First-principles data

1. Sn2GeSi [Pmm2], +1.5% biaxial strain in the (001) plane, other dimensions held: r²SCAN+D3(BJ) D(E) averaged from about 0.2 eV below to about 0.2 eV above E_F 0.038 states/eV per atom, strain energy per atom 4.992 meV atom⁻¹, mean in-plane stress σ_∥ (positive = tensile) 1.865 GPa
2. ScAl4N5 [I4/m]: PET-MAD-S 1.6 (machine-learned potential) (remark: without LO-TO splitting) maximum zone-center phonon frequency (no LO-TO splitting) 740 cm-1